compound & system & theory & remark & result \\
\hline
Ge(111), with one Cl on each top Ge atom & etch step (*Ge)3GeCl + H2O(g) + H2O(g) → (*Ge)3Ge(OH) + HCl(g) + H2O(g) (H2O replacing Cl, with a second H2O as the proton's relay), 1.25 nm² cell & r²SCAN+rVV10 & - & Ge-O distance at the transition state (a bond that the reaction forms) 1.79 Å; O-H distance at the transition state (a bond that the reaction forms) 0.98 Å; Cl-H distance at the transition state (a bond that the reaction forms) 1.38 Å; O-H distance at the transition state (a bond that the reaction breaks, shorter of two) 1.48 Å; O-H distance at the transition state (a bond that the reaction breaks, longer of two) 1.83 Å; scissile Ge–Cl bond length in the transition structure 3.48 angstrom \\
(100)-(2×1) Si0.5Ge0.5 with one H on each dimer atom & etch step (*Ge)2(*SiH)GeH + H2O(g) + H2O(g) → (*Ge)2(*SiH)Ge(OH) + H2(g) + H2O(g) (H2O replacing H, with a second H2O as the proton's relay), A = 1.22 nm² per surface cell & r²SCAN+rVV10 & one random arrangement of the alloy & r(Ge-O) at the TS, bond formed 1.94 angstrom; r(O-H) at the TS, bond formed 1.15 angstrom; H-H distance at the transition state (a bond that the reaction forms) 1.11 Å; O-H distance at the transition state, a bond that the reaction breaks, shorter of two 1.15 angstrom; O-H interatomic distance at the saddle point, longer of two bonds the reaction breaks 1.27 angstrom; Ge-H separation at the saddle point (bond broken in the reaction) 1.84 angstrom \\